DFT results

Ag8Zr (space group I4/mmm) | SevenNet-l3i5 (machine-learned potential) | elastic constant C44: 36.60 GPa | Poisson's ratio (Hill average): 0.377 | longitudinal speed of sound in a polycrystal: 3.610 km/s | transverse speed of sound in a polycrystal: 1.604 km/s | elastic Debye temperature: 203.2 K
MnSO4 (space group Cmcm), -3.6% biaxial strain in the (001) plane | PBEsol | net moment: 0.83 μB per atom
CsKI2O6 (space group Pm), +1.5% biaxial strain parallel to (001), zero out-of-plane strain | DD-RSH-CAM | computed smallest direct gap: 6.015 eV
Ti4CoHg (space group P4/mmm) | mBEEF | net moment: 0.06 μB per atom
In2CuTiS4 (space group Amm2), on the lattice of In2CuMnS4 | TASK | net moment: 0.12 μB per atom
LuPt2Ni (space group P4/mmm) | MS2 | net moment: 0.15 μB per atom
NbTiMoTe6 (space group P3m1) | rVV10 | density of states within about 0.2 eV of the Fermi level: 0.535 states/eV per atom
CuAsN2 (space group C2) | PBEsol+DMFT | largest lasting moment of a d shell in the paramagnet: 0.008 μB | largest instantaneous moment of a d shell: 0.261 μB | mass enhancement of the quasiparticles: 1.000